Calculated properties

Formula	Space group	Case	Method	Substitutional energy [eV]
HfPd9Zn2	P4/mmm	In replacing Zn, 1 in 4	BEEF-vdW	-0.51